First-principles data

Calculations on a surface Ti atom (bonded to 5 O, and to O of the adsorbate; 1.3 Å below the adsorbate-free surface's top heavy atom; one of 2 alike) beside reacted HCOOH (split into CHO2 (on Ti) and H (on O)) on bare rutile TiO2(110) (coverage 0.87 per nm²) with PBEsol ΔSCF on r2SCAN+rVV10 geometries (remark: its calibration, in a metal, may not carry over; other products may be lower; less sure, as electrons probably drifted into a level that the hole pulls down; less sure for a transition metal in a compound) yield a binding energy E_b of the titanium 2p3/2 level with respect to the vacuum level of the surface without adsorbates (calibrated to one measured line) of 463.49 eV.
Calculations on a surface Ti atom (bonded to 3 N, and to O of the adsorbate; 0.7 Å above the adsorbate-free surface's top heavy atom) beside reacted H2O2 (split into O (on Ti) and H2O (with no bond to the surface)) on TiN(111) with a complete NH monolayer at the would-be N positions (coverage 1.08 per nm²) with PBEsol ΔSCF on r2SCAN+rVV10 geometries (remark: its lab check passed, but had no case like this; an idealized termination; its calibration, in a metal, may not carry over; other products may be lower) yield a Ti 2p3/2 binding energy (referenced to the Fermi level, calibrated to one measured line) of 455.16 eV.